rev-vdW-DF2 predicts that the band of the Si-H stretch of SiH bonded to three Si (one mode per cell) at the reacting site before the step Si-H* + HfCl4 → Si-HfCl3* + HCl on Si(100)-(2×1):H with one H bonded to each Si of every dimer (1.2 nm² cell) has an average interatomic distance in the bonds that stretch of 1.505 Å.